Computed values

Compound; Space group; Case; Method; Volume per atom [Å³/atom]
tetragonal In₅AlP₆; P-4m2; 3 GPa; GFN1-xTB (tight binding); 24.6